First-principles data

Q: What does rev-vdW-DF2 on r²SCAN+rVV10 geometries give for one N2 molecule in amorphous phase of MgAl2O4 (at one cell's bottleneck, in a ring of 3 Al, 2 Mg and 5 O atoms, centred 1.63 Å from the nearest atom of the undisturbed glass, closest contact N to O 2.28 Å) (remark: not checked against measurements; a learned potential made the glass; bonds of the glass change; a lower path may be missing)?
A: The permeation energy barrier ΔE_perm (top of the easiest pathway through the glass, with the free gas as zero) is 4.99 eV.

Task: estimate the rev-vdW-DF2 on r²SCAN+rVV10 geometries result for one triplet O2 molecule in B-doped silica glass with B/Si = 4/15 (simulated as Si30B8O72) (at one cell's bottleneck, in a ring of 8 Si, 2 B and 10 O atoms, centred 1.85 Å from the nearest atom of the undisturbed glass, closest contact O to O 2.44 Å) (remark: not checked against measurements; the glass is a bond-switching model; the search can miss sites where the gas takes an electron or reacts).
Answer: permeation energy barrier ΔE_perm (top of the easiest pathway through the glass, with the free gas as zero) 0.98 eV and E_TS − E_min for diffusion (TS: highest point of the easiest path through the glass, min: lowest-energy site) 1.25 eV

Task: estimate the rev-vdW-DF2 on r²SCAN+rVV10 geometries result for one HCl molecule in amorphous phase of TiSi2O6 (at one cell's bottleneck, in a ring of 1 Ti, 7 Si and 8 O atoms, centred 1.75 Å from the nearest atom of the undisturbed glass, closest contact H to O 1.73 Å) (remark: not checked against measurements; a learned potential made the glass; for the intact gas, which may also react with the glass).
Answer: permeation energy barrier ΔE_perm (top of the easiest pathway through the glass, with the free gas as zero) 1.43 eV and E_TS − E_min for diffusion (TS: highest point of the easiest path through the glass, min: lowest-energy site) 1.92 eV